Simulation summary

5-layer stack of BN in Ab Ca Ab Ba Ac stacking, site order: bottom to top, uppercase = anion by r2SCAN+rVV10 (remark: not checked against measurements) -> V_5 − V_4 (mean electrostatic potential at each layer's atoms, layers numbered from the bottom) 91.1 mV, interlayer electron transfer from layer 4 up to layer 5 -2.97 ×10¹² cm⁻²
5-layer stack of InSe in AbbA BccB CaaC AbbA BccB stacking, site order: bottom to top, uppercase = anion by r2SCAN+rVV10 (remark: not checked against measurements) -> V_5 − V_4 (mean electrostatic potential at each layer's atoms, layers numbered from the bottom) -15.5 mV, interlayer electron transfer from layer 4 up to layer 5 0.42 ×10¹² cm⁻²
5-layer stack of WS2 in AbA BcB CaC BcB AbA stacking, site order: bottom to top, uppercase = anion by r2SCAN+rVV10 (remark: not checked against measurements) -> V_5 − V_4 (mean electrostatic potential at each layer's atoms, layers numbered from the bottom) 46.3 mV, interlayer electron transfer from layer 4 up to layer 5 -1.63 ×10¹² cm⁻²
a 5-layer stack of WSe2 in AbA BcB CaC BcB CaC stacking, sites lettered from the bottom, anions in capitals by r2SCAN+rVV10 (remark: not checked against measurements) -> V_5 − V_4 (mean electrostatic potential at each layer's atoms, layers numbered from the bottom) -53.7 mV, interlayer electron transfer from layer 4 up to layer 5 1.52 ×10¹² cm⁻²
a 5-layer stack of GaSe in AbbA BccB CaaC AbbA BccB stacking, sites lettered from the bottom, anions in capitals by r2SCAN+rVV10 (remark: not checked against measurements) -> V_5 − V_4 (mean electrostatic potential at each layer's atoms, layers numbered from the bottom) -25.7 mV, interlayer electron transfer from layer 4 up to layer 5 0.73 ×10¹² cm⁻²
5-layer stack of GaS in AbbA CaaC AbbA CaaC AbbA stacking, site order: bottom to top, uppercase = anion by r2SCAN+rVV10 (remark: not checked against measurements) -> V_5 − V_4 (mean electrostatic potential at each layer's atoms, layers numbered from the bottom) -16.9 mV, interlayer electron transfer from layer 4 up to layer 5 0.54 ×10¹² cm⁻²